DFT results

LaPtP in P-6m2 was studied in r2SCAN, where its E_f equals -1.55 eV per atom.